First-principles data

Within WC, indium gallium aluminum nitride (InGaAlN3) (space group #8) (remark: doubtful) is found to have an orientationally averaged effective hole mass (harmonic average) of 0.499 m0. yttrium scandium indium nitride (YSc3In3N7) (space group #160) was studied in SCAN, where its orientationally averaged effective hole mass (harmonic average) equals 0.426 m0. Within PBEsol, Ga2Al2P3As (space group Pm) (+3.6% uniaxial strain along [100], other dimensions held) is found to have an orientationally averaged effective hole mass (harmonic average) of 0.207 m0, a strain energy per atom of 12.10 meV atom⁻¹ and a uniaxial stress (+ tensile, − compressive) of 5.144 GPa. Within PBE, ordered PbHf0.5Ti0.5O3 (space group #123) is found to have an orientationally averaged effective hole mass (harmonic average) of 0.442 m0. Na2AgBi3S6 (space group C2/m) (-1% biaxial strain in the (001) plane) was studied in PBE, where its orientationally averaged effective hole mass (harmonic average) equals 0.516 m0, its strain energy per atom equals 1.358 meV atom⁻¹ and its mean in-plane stress (negative in compression) equals -0.932 GPa. ordered W0.5Mo0.5S0.75Se1.25 (space group #156) (-3% biaxial strain in the (0001) plane) was studied in GFN1-xTB (tight binding), where its orientationally averaged effective hole mass (harmonic average) equals 1.224 m0, its strain energy per atom equals 20.74 meV atom⁻¹ and its mean in-plane stress (negative in compression) equals -6.288 GPa. Within optB88-vdW, GeBi2Sb2Te7 (space group #156) (-2.4% biaxial strain in the (0001) plane) is found to have an orientationally averaged effective hole mass (harmonic average) of 0.119 m0, a strain energy per atom of 8.246 meV atom⁻¹ and a mean in-plane stress (negative in compression) of -1.638 GPa. Within r2SCAN, ordered Hf0.5Zr0.5GeO4 (space group #6) is found to have an orientationally averaged effective hole mass (harmonic average) of 2.356 m0. ordered In0.25Ga0.5Al0.25As (space group #6) (+1.6% uniaxial strain along [010]) was studied in PBEsol, where its orientationally averaged effective hole mass (harmonic average) equals 0.079 m0, its strain energy per atom equals 1.765 meV atom⁻¹ and its uniaxial stress (+ tensile, − compressive) equals 1.511 GPa. Within revPBE, ordered Sc0.5In0.5N (space group #166) (+4.5% uniaxial strain along [1-100]) is found to have an orientationally averaged effective hole mass (harmonic average) of 0.430 m0. Within BLYP, monoclinic ZrO2 (space group #14) (-3% biaxial strain in the (001) plane) (remark: doubtful) is found to have an orientationally averaged effective hole mass (harmonic average) of 1.566 m0. ordered AlSb0.75As0.25 (space group #215) was studied in mBJ, where its orientationally averaged effective hole mass (harmonic average) equals 0.242 m0.